Computed values

perovskite-phase SrTiO3 with Ca occupying 4 of the Sr sites in 8 formula units, (001) layer, ε_biaxial = +2%, one quasi-random configuration, SG Pm, pseudocubic setting with a ≤ b / DFT (LDA) (remark: the same calculation in r2SCAN+rVV10 missed its lab check; the perovskite cell's tilts and polarity may come from its cation order; for one orientation of the dopants; the cell is polar, so this may be a frozen ferroelectric's response; r2SCAN+rVV10 missed a lab check of how strain shifts anatase's soft mode; omits the quantum motion that keeps real SrTiO3 non-polar) / frequency of the soft mode polarized along a 126 cm-1 / soft-mode frequency ωs in the b direction 66 cm-1 / soft-mode frequency along the c axis 103 cm-1 / soft-mode fraction of the ionic dielectric tensor component ε_ion,aa 0.14 / ratio of the soft-mode dielectric strength to the ionic permittivity along b 0.52 / Δε_soft/ε_ion along c 0.22